Computed values

formula; case; method; remark; result
otherwise H-terminated Si(110); band of the Si-H stretch of SiH bonded to Si (one mode per cell) at the reacting site after the step SiH3* → SiH* + H2(g) (at two bonded surface atoms (Si-SiH3 and Si-H)), computational cell 1.3 nm² in area; PBEsol; "not checked against measurements; the product may have lower forms; rough, from few k-points"; in-plane infrared intensity Ix + Iy per cell 250 km/mol
dissociation of adsorbed CH2CHCHCO into adsorbed CHCHCHCO and H on Rh(211); -; harmonic transition-state theory on RPBE//rev-vdW-DF2; -; "log10 kf(200 °C) in s⁻¹ 5.8; log10 kf(300 °C) in s⁻¹ 7.0; log10 kf(400 °C) in s⁻¹ 7.9; log10 of the backward rate constant in site⁻¹ s⁻¹ at 300 °C and unit coverages 7.1; base-10 logarithm of the reactive sticking coefficient at 300 °C 0.0"